First-principles data

Q: What does r²SCAN+rVV10 on r²SCAN geometries give for an excess Ru atom in non-crystalline Nb2O5 (energetically preferred site of each cell, arithmetic mean over cells) (remark: not checked against measurements; a learned potential made the glass; charge or spin leaves the guest in some cells)?
A: The transition level above valence band (+1/0) is 2.67 eV.